- BiLuYO$_2$ in I4mm, no. 107: MACE-MPA-0 (machine-learned potential) lowest zone-center optical phonon frequency (negative if imaginary) 36.51 cm-1
- CaHAs in Pnma, no. 62: PET-MAD-S 1.6 (machine-learned potential) lowest zone-center optical phonon frequency (negative if imaginary) 80.21 cm-1